First-principles data

PBEsol+SOC gives Cu4P6N12O in I-43m, cubic an electronic density of states near the Fermi level (within about 0.4 eV) of 0.520 states/eV per atom, a largest local magnetic moment (spin contribution) of 0.500 Bohr magnetons and a maximum absolute m_orb over all atomic sites of 0.076 Bohr magnetons.
In experiments on PuZn2 (Fd-3m), the density is 10.54 g/cm³ (Cu2Mg type, X-ray density) and a = 7.76 Å (Cu2Mg type, Pu-rich). DFT (PBEsol) predicts that PuZn2 in Fd-3m, cubic has a mass density of 11.66 g/cm3, a mean NN distance of 2.816 Å, a lattice parameter a of 7.531 Å and a mean Zn-site bond distance (CN = 6) of 2.663 Å.
DFT (r2SCAN) gives Sn3CGe2 in P-4m2, tetragonal (+1.5% axial strain along [001] at fixed cross-section) a mean NN distance of 2.473 Å, a shortest Sn–X distance (X in the first shell) of 2.341 Å and a maximum distance from Sn to its first-shell neighbors of 2.615 Å.
DFT (r2SCAN) predicts that ZrCrIr6 in P4/mmm, tetragonal has a formation enthalpy of -0.48 eV per atom.